When Ce-doped polar orthorhombic Hf0.5Zr0.5O2 (Pca2₁) with Ce on 6.25% of cation sites ((111)-oriented film, ε = +3% (biaxial), one Hf15Zr15Ce2O64 special quasirandom structure, monodomain, x1 along the long cell axis, x3 along P referenced to fluorite) is calculated with r2SCAN meta-GGA (remark: not checked against measurements), the piezoelectric constant d33,f of a clamped film (along its normal) is -0.72 pm/V.